First-principles data

| crystal | symmetry | system | functional | tensile surface stress averaged over directions [N/m] |
|---|---|---|---|---|
| La3ZnN(0001) surface | R-3c, rhombohedral | terminated by half a layer of N, with La3Zn beneath | r2SCAN+rVV10 | 0.7 |
| BaLaCuS3(101) surface | Pnma, orthorhombic | S-terminated, with S beneath | r²SCAN | 0.0 |
| SbSiTe3(10-17) surface | R-3, rhombohedral | Te-terminated, with Te (out of SiTe), Si (out of SiTe), Sb, Te and Te beneath | r2SCAN+rVV10 | 0.2 |
| orthorhombic CsPbBr3(001) surface | - | terminated by half a layer of Br, with Pb beneath | r2SCAN+rVV10 | 0.3 |